Q: What does revTPSS give for monoclinic GeBr4 (P21/c)?
A: The average electron effective mass is 0.97 mₑ.

Q: What does DFT-PBE give for orthorhombic Cd2ZnSeTe2 (Imm2)?
A: The average electron effective mass is 0.06 mₑ.

Experiment gives BP (zincblende, F-43m) an electron mass of 0.67 m_e (300 K).
Task: estimate the DFT-PBE result for wurtzite BP (P63mc).
Answer: average electron effective mass 0.35 mₑ

Q: What does DFT-PBE give for rhombohedral Ca3BiPO8 (R3m)?
A: The average electron effective mass is 0.29 mₑ.

Q: What does GFN1-xTB (tight binding) give for monoclinic ZrSi5N8 (Pm) (remark: doubtful)?
A: The average electron effective mass is 4.71 mₑ.

Q: What does WC give for tetragonal Pb2SnZrO6 (P4/mmm)?
A: The average electron effective mass is 0.28 mₑ.

Task: estimate the mBJ result for cubic KNaSbNbO6 (F-43m).
Answer: average electron effective mass 0.34 mₑ

Q: What does DFT-r2SCAN give for orthorhombic YScAlN3 (Imm2) (remark: doubtful)?
A: The average electron effective mass is 0.33 mₑ.